According to DD-r²SCAN, an Ag atom occupying a Zn lattice site in B4 ZnO (global-minimum configuration found for each charge state) (remark: not checked against measurements) has a (+1/0) CTL above the VBM of 0.65 eV, a ∂(ε(+1/0) − E_VBM)/∂P of -7 meV/GPa and a linear pressure coefficient of E_CBM − ε(+1/0) of 22 meV/GPa.
According to r²SCAN with HSE06 band edges, interstitial Zn in C in Fd-3m (remark: a lower state may be missing; not converged with the cell's size; the host's gap may be too narrow) has an acceptor ionization energy (0/-1) of 2.81 eV and a (0/-1) CTL below the CBM of 2.49 eV.
At the HISS level, an O–Au defect pair (O(i)–Au(Si)) in diamond cubic Si (net spin moment: 0 μB for charge +1, 1 μB for charge 0) (remark: this method missed its lab check) shows a (+1/0) CTL above the VBM of 0.36 eV and a donor ionization energy (+1/0) of 1.06 eV.
According to HISS, H in an interstitial position in C-type Sc2O3 (net spin moment: 1 μB for charge 0, 0 μB for charge -1) (remark: one charge is never the lowest (negative U); this method missed its lab check) has an acceptor ionization energy (0/-1) of 2.77 eV and a (0/-1) CTL below the CBM of 3.88 eV.
According to r²SCAN+rVV10, monolayer 1T-ZrSe2 (free-standing) containing CH_Se (remark: depends on the cell's size; one charge is never the lowest in HSE06 (negative U); such values missed their lab check) has a (+1/0) CTL above the VBM of -0.20 eV, a donor ionization energy (+1/0) of 1.04 eV and a (+1/0) charge transition level relative to the vacuum level of -6.19 eV.
At the HSE level, interstitial P in GeAsSe in Pnna (remark: a lower state may be missing; the guest may have taken a host atom's site; a charge may not be stable; this method missed its lab check) shows a (+1/0) CTL above the VBM of 0.91 eV and a donor ionization energy (+1/0) of 1.38 eV.
At the rev-vdW-DF2 level, Re on Mo's site beside O on Te's site in free-standing monolayer 2H-MoTe2 (remark: such values missed their lab check) shows a (+1/0) CTL above the VBM of 0.56 eV, a donor ionization energy (+1/0) of 0.55 eV, a (+1/0) charge transition level relative to the vacuum level of -4.52 eV, an acceptor ionization energy (0/-1) of 1.16 eV, a (0/-1) CTL below the CBM of -0.05 eV and a (0/-1) charge transition level relative to the vacuum level of -3.92 eV.
According to r²SCAN, an Os atom occupying a Ti lattice site in antiferrodistortive SrTiO3 (net spin moment: 2 μB for charge +2, 3 μB for charge +1) (remark: depends on the cell's size; may include a distortion of the host itself; this method missed its lab check) has a (+2/+1) CTL above the VBM of 0.86 eV and a (+2/+1) CTL below the CBM of 1.44 eV.
According to DD-RSH-CAM, W in an interstitial position in monoclinic Al7BN8 in Cm (ordered phase of the alloy) (remark: a lower state may be missing; spin-orbit coupling matters here, and is left out; less sure for a partly filled d or f shell; this method missed its lab check) has a (+2/+1) CTL above the VBM of 2.30 eV, a (+2/+1) CTL below the CBM of 3.59 eV, a (+1/0) CTL above the VBM of 2.87 eV and a donor ionization energy (+1/0) of 3.02 eV.
According to HSE, a Cd atom occupying a Ge lattice site in triclinic ordered GeSe0.25S0.75 in P-1 (chemically ordered alloy, 2i site, 3 S neighbors, mean bond length 2.44 Å) has a (0/-2) CTL above the VBM of 1.29 eV and a (0/-2) CTL below the CBM of 0.35 eV.
According to dielectric-dependent range-separated hybrid r²SCAN, O on N's site beside O on N's site in free-standing monolayer h-BN (remark: such values missed their lab check) has a (+2/+1) CTL above the VBM of 2.03 eV, a (+2/+1) charge transition level relative to the vacuum level of -5.82 eV, a (+1/0) CTL above the VBM of 3.76 eV, a (+1/0) charge transition level relative to the vacuum level of -4.09 eV, an acceptor ionization energy (0/-1) of 6.81 eV and a (0/-1) charge transition level relative to the vacuum level of -1.04 eV.
At the DD-r²SCAN level, a vacancy–Sc defect pair (v(C)–Sc(Si)) in 4H-SiC (on a hexagonal C lattice site and a quasi-cubic Si lattice site, total spin moment 0 μB in the -1 charge state and 1 μB in the -2 charge state) (remark: the spin is unsure) shows a (-1/-2) CTL above the VBM of 2.78 eV and a (-1/-2) CTL below the CBM of 0.72 eV.
According to DD-r²SCAN, Ni in an interstitial position in alpha-Al2O3 (net spin moment: 1 μB for charge +3, 2 μB for charge +2) has a (+3/+2) CTL above the VBM of 1.07 eV and a (+3/+2) CTL below the CBM of 9.08 eV.
At the HSEsol level, a Mg–Hf defect pair (Mg(Al)–Hf(Al)) in w-AlN (global-minimum configuration found for each charge state) (remark: its two charges lie on unlike sites or axes; not checked against measurements) shows a (+1/0) CTL above the VBM of 0.20 eV, a ∂(ε(+1/0) − E_VBM)/∂P of -6 meV/GPa and a linear pressure coefficient of E_CBM − ε(+1/0) of 48 meV/GPa.
According to r²SCAN, a P atom occupying a S lattice site in zinc blende ZnS (net spin moment: 1 μB for charge +2, 0 μB for charge +1) (remark: one charge is never the lowest (negative U); the spin is unsure; one charge would lose its carrier to a band; this method missed its lab check) has a (+2/+1) CTL above the VBM of -0.34 eV and a (+2/+1) CTL below the CBM of 3.05 eV.
According to HSE, a Cl atom occupying an O lattice site in baddeleyite (ZrO2) (Wyckoff position 4e, coordinated by 3 Zr and 1 O at an average distance of 2.21 Å) (remark: a lower state may be missing; the host's gap may be too narrow; this method missed its lab check) has a (+1/-1) CTL above the VBM of 5.11 eV and a (+1/-1) CTL below the CBM of 0.18 eV.